tetragonal AlFeGa in I4mm, no. 107 | WC | formation energy: -0.25 eV/atom